DFT results

AuCu6Ge [P-6m2]
functional: r2SCAN+rVV10
volume: 12.7 Å3/atom

cubic TiRuAl$_{2}$ [Fm$\bar{3}$m, no. 225]
functional: r2SCAN+D3(BJ)-ATM
net magnetic moment μ: 0.14 μ_B/atom

tetragonal Al$_{5}$P$_{4}$Sb [I$\bar{4}$m2, no. 119]
functional: PET-OMat-S (machine-learned potential)
G$_{H}$: 40.06 GPa
Hill-averaged Young's modulus: 101.7 GPa
elastic constant C$_{11}$: 131.3 GPa
elastic constant C$_{12}$: 32.31 GPa
elastic constant C$_{13}$: 55.22 GPa
elastic constant C$_{33}$: 112.4 GPa

InAl5As3Bi3 [P3m1]
functional: PBEsol
remark: without LO-TO splitting
maximum zone-center phonon frequency (no LO-TO splitting): 349 cm^-1

rhombohedral Ba$_{2}$SrLa$_{4}$O$_{9}$ [R3, no. 146]
functional: BEEF-vdW
energy of mixing ΔE$_{mix}$ (reference states: Ba$_{3}$La$_{4}$O$_{9}$ and Sr$_{3}$La$_{4}$O$_{9}$, both in space group R3): -2.042 meV/atom

tetragonal Co$_{3}$GeAl$_{2}$ [P4/mmm, no. 123]
functional: HSE06
elastic constant C$_{13}$: 103.9 GPa
elastic constant C$_{33}$: 263.7 GPa
elastic constant C$_{44}$: 87.00 GPa
maximum local spin moment: 0.975 μ_B
isotropic Poisson ratio (VRH): 0.267
v$_{L}$ (polycrystal): 6.203 km/s

monoclinic YAl$_{2}$GaN$_{4}$ [Pm, no. 6]
functional: PBEsol
calculated bandgap energy: 2.06 eV

CdHg3O4 [Pm], +1% biaxial strain in the (010) plane
functional: HSE06+D3(BJ)
calculated bandgap energy: 1.43 eV

rhombohedral Sr$_{2}$Cu$_{3}$Sn [R$\bar{3}$m, no. 166]
functional: HSE06
calculated bandgap energy: 0.00 eV

V4CN3 [Cmm2], on the lattice of Ta4CN3
functional: r2SCAN
remark: doubtful
intrinsic resistivity at 300 K: 183.4 μΩ·cm

trigonal Cd$_{8}$S$_{3}$SeTe$_{4}$ [P3m1, no. 156]
functional: PBEsol
volume: 29.7 Å3/atom

rhombohedral YMg$_{2}$SbO$_{6}$ [R3, no. 146], in the YCd$_{2}$SbO$_{6}$ lattice
functional: r2SCAN
remark: without LO-TO splitting
maximum zone-center phonon frequency (no LO-TO splitting): 620 cm^-1

trigonal NbSnSSe$_{3}$ [P3m1, no. 156]
functional: r2SCAN+D3(BJ)
formation enthalpy: -0.59 eV atom⁻¹

monoclinic P$_{2}$Te$_{5}$ [C2/m, no. 12], in the As$_{2}$Te$_{5}$ lattice
functional: r2SCAN+D3(BJ)
nearest-neighbor distance averaged over all atoms: 2.627 Å
avg. NN distance at the P site (3 neighbors): 2.581 Å

tetragonal AsOCl [P4/nmm, no. 129]
functional: BLYP+D3
formation enthalpy: -0.78 eV atom⁻¹

Ta2NbSi6 [C222]
functional: PBEsol
lowest optical phonon frequency at Γ (imaginary shown as negative): 113.1 cm^-1
electron-phonon interaction constant lambda: 0.381
electron mean free path λ (300 K): 7.497 nm